Calculated properties

Formula, Symmetry, Functional, E_form [eV per atom]
K3TeF, Pm-3m, r²SCAN+rVV10, -1.97
LaIrGeO, P4/nmm, r2SCAN, -2.00
Y2Zr2S7, Imm2, r2SCAN, -1.99
Ga13Sn3, Amm2, r2SCAN, 0.14
LiTl2GaF6, Fm-3m, r2SCAN, -2.61
C3H7NO2S, P21/c, r²SCAN+rVV10, -0.46
YbTe, Fm-3m, r²SCAN+rVV10, -1.84
Ti2Ta3Rh, C2/m, r2SCAN, -0.25
La4ScTe5, R-3m, r²SCAN+rVV10, -1.72
V4O3F9, P1, r²SCAN+U, -2.94
Cu2Fe3Sn(PO4)6, P1, r²SCAN+U, -2.04
RbKPoSe4, Cm, r²SCAN+rVV10, -0.76
Y2Zn7Ga, P-4m2, r2SCAN, -0.40
K3Pa3PuTe8, R-3m, r²SCAN+rVV10, -1.20
Ti2NbIr, Fm-3m, r2SCAN, -0.55
Cs2CuCmBr6, Fm-3m, r²SCAN+rVV10, -1.73